First-principles data

According to r2SCAN meta-GGA, LaRhSi2 (Cmcm) (+1% uniaxial strain along [010]) has a longest Si bond length in the first coordination shell of 2.502 Å and a mean ε_trans of -0.336 %.
According to r2SCAN meta-GGA, SiSn3Sr4 (Pmm2) (-1.5% uniaxial strain along [001]) has a longest Si bond length in the first coordination shell of 2.779 Å and a mean ε_trans of 0.309 %.
According to HSE06 hybrid DFT, Ca3OSi (Pnma) (-0.75% uniaxial strain along [100]) has a longest Si bond length in the first coordination shell of 3.585 Å and a mean ε_trans of 0.120 %.
According to r2SCAN meta-GGA, Mg2Ni2Si3 (C2/m) (at 8 GPa) has a longest Si bond length in the first coordination shell of 2.917 Å and a relative volume change of -5.686 %.
At the HSE06 hybrid DFT level, OSiSr3 (Imma) (+0.5% biaxial strain in the (100) plane) shows a longest Si bond length in the first coordination shell of 4.008 Å and an out-of-plane strain ε_⊥ for the (100) orientation of -0.221 %.
At the HSE06 hybrid DFT level, Zn2SiO4-V (Imma) (-1.5% biaxial strain in the (001) plane) shows a longest Si bond length in the first coordination shell of 1.686 Å and an out-of-plane strain ε_⊥ for the (001) orientation of 2.027 %.
According to r2SCAN meta-GGA, Al2Ru3Si (Cmmm) (+3% biaxial strain in the (100) plane) has a longest Si bond length in the first coordination shell of 2.557 Å and an out-of-plane strain ε_⊥ for the (100) orientation of -2.147 %.
According to r2SCAN meta-GGA, CrSi6V2 (C222) (+2% biaxial strain in the (100) plane) has a longest Si bond length in the first coordination shell of 2.686 Å and an out-of-plane strain ε_⊥ for the (100) orientation of -0.696 %.
According to r2SCAN meta-GGA, C6GeSi3 (Cm) (+2.4% uniaxial strain along [100]) has a longest Si bond length in the first coordination shell of 1.999 Å and a mean ε_trans of -0.242 %.
At the r2SCAN meta-GGA level, wurtz-stannite Cu2MgSe4Si (+1.5% biaxial strain in the (010) plane) shows a longest Si bond length in the first coordination shell of 2.314 Å and an out-of-plane strain ε_⊥ for the (010) orientation of -1.370 %.
According to r2SCAN meta-GGA, Ge3Si (P21/m) (+2% biaxial strain in the (001) plane) has a longest Si bond length in the first coordination shell of 2.462 Å and an out-of-plane strain ε_⊥ for the (001) orientation of -0.725 %.
According to r2SCAN meta-GGA, silicon(IV) oxide (P2_12_12_1) (-1% biaxial strain in the (010) plane) has a longest Si bond length in the first coordination shell of 1.614 Å.
At the HSE06+D3 level, C2Cl16Si6 (P-1) (at 4.5 GPa) shows a longest Si bond length in the first coordination shell of 2.013 Å and a relative volume change of -21.24 %.
At the HSE06 hybrid DFT level, Ag2ZnSiS4 (Pc) (+1% uniaxial strain along [001]) shows a longest Si bond length in the first coordination shell of 2.135 Å and a mean ε_trans of -0.332 %.
At the r2SCAN meta-GGA level, SnGeCSi5 (P222) (+3% uniaxial strain along [001]) shows a longest Si bond length in the first coordination shell of 2.367 Å and a mean ε_trans of -0.805 %.
At the r2SCAN meta-GGA level, GeSiTi (Fdd2) (+2% uniaxial strain along [100]) shows a longest Si bond length in the first coordination shell of 2.880 Å and a mean ε_trans of -0.256 %.
According to r2SCAN meta-GGA, Co4Si4Zr3 (Immm) (-0.8% biaxial strain in the (001) plane) has a longest Si bond length in the first coordination shell of 2.777 Å and an out-of-plane strain ε_⊥ for the (001) orientation of 0.495 %.
According to r2SCAN meta-GGA, anticotunnite dimagnesium silicide (-0.8% uniaxial strain along [001]) has a longest Si bond length in the first coordination shell of 3.065 Å and a mean ε_trans of 0.169 %.
According to r2SCAN meta-GGA, Ge2PbSi (Pmm2) (+0.75% biaxial strain in the (001) plane) has a longest Si bond length in the first coordination shell of 2.654 Å and an out-of-plane strain ε_⊥ for the (001) orientation of -0.611 %.
According to r2SCAN meta-GGA, beta-zirconium monosilicide (-1% uniaxial strain along [001]) has a longest Si bond length in the first coordination shell of 2.924 Å and a mean ε_trans of 0.294 %.
At the r2SCAN meta-GGA level, HfNiSi4Zr2 (Pm) (-1.5% biaxial strain in the (010) plane) shows a longest Si bond length in the first coordination shell of 3.166 Å and an out-of-plane strain ε_⊥ for the (010) orientation of 1.319 %.
According to r2SCAN meta-GGA, MoRu2Si3Zr3 (Amm2) (-0.5% uniaxial strain along [001]) has a longest Si bond length in the first coordination shell of 2.823 Å and a mean ε_trans of 0.154 %.
According to r2SCAN meta-GGA, Ge2HfSi2Ti3 (Pm) (+0.5% uniaxial strain along [001]) has a longest Si bond length in the first coordination shell of 2.789 Å and a mean ε_trans of -0.136 %.
At the r2SCAN meta-GGA level, Y6Si2PTe3 (C2/m) (+3% biaxial strain in the (001) plane) shows a longest Si bond length in the first coordination shell of 2.937 Å and an out-of-plane strain ε_⊥ for the (001) orientation of -2.132 %.